DFT results

HSE06 predicts that a neutral S-on-W antisite in a sheet of WS2 (36-atom cell) (remark: doubtful) has a theoretical largest gap near EF of 0.874 eV. PET-OMAD-S (machine-learned potential) predicts that Al₄P₂S₃ (P6̄m2) has a cell volume per atom of 19 Å3/atom. PBEsol predicts that the (110) face of hafnium zirconium nitride (HfZrN₂) (P4/mmm) (thickness t = 6.9 Å) (remark: doubtful: it includes the strain energy of another functional's geometry) has a surface energy of 1.7 J m-2. PBE predicts that a nitrogen dopant on an oxygen site (N_O) in tetragonal HfO₂ (1/16 substitution) has a net spin magnetisation per cell of 1 Bohr magnetons and a maximum spin magnetic moment on a single atom of 0.691 Bohr magnetons.